Simulation summary

r2SCAN ΔSCF on r2SCAN+rVV10 geometries run on AlN(0001) with 75% F coverage relative to the top-layer Al sites, surface Al atom (bonded to 3 N, and to C of the adsorbate; 1.7 Å below the adsorbate-free surface's top heavy atom) beside reacted AlMe2Cl (split into C2H6Al (on Al and F) and Cl (on Al)), at a coverage of 1.00/nm² (remark: its lab check passed, but had no case like this; the slab has an unscreened polarization field; other products may be lower) finished: relaxation contribution to the Al 2p3/2 chemical shift with respect to the substrate peak = 0.07 eV